{"compound": "Mg8AuAl2", "space_group": "Immm", "method": "r2SCAN meta-GGA", "absorption of a small sphere in water (400 to 700 nm) [μm²/μm³]": 7.2, "absorption of a small sphere in water (700 to 1350 nm) [μm²/μm³]": 2.8}
{"compound": "ZnRb2F6", "space_group": "Fm-3m, No. 225", "method": "r2SCAN with spin–orbit coupling", "magnetic anisotropy constant [MJ/m³]": -0.0063, "magnetic anisotropy energy [meV per magnetic atom]": -0.0060}
{"compound": "NiTi2Ge2", "space_group": "C2/m, No. 12", "method": "r2SCAN meta-GGA", "plasma frequency [eV]": 2.47, "rms Fermi velocity [×10⁵ m/s]": 2.44, "resistivity times mean free path [×10⁻¹⁶ Ω m²]": 22.6, "lowest plasma frequency [eV]": 2.22, "highest plasma frequency [eV]": 2.72, "resistivity times mean free path along best axis [×10⁻¹⁶ Ω m²]": 19.9}
{"compound": "MnSrPF", "space_group": "P4/nmm, No. 129", "method": "GW (G0W0 from r2SCAN)", "theoretical least direct gap [eV]": 1.84, "theoretical band gap with spin-orbit coupling [eV]": 1.64, "quasiparticle weight at valence top": 0.72, "quasiparticle weight at conduction bottom": 0.70}